BaSrAl7Ga intermetallic (#8) was studied in r2SCAN (remark: doubtful: it includes the strain energy of another functional's geometry), where its energy of mixing from BaSrGa8 and BaSrAl8 in the C2/m structure equals -15.95 meV/atom.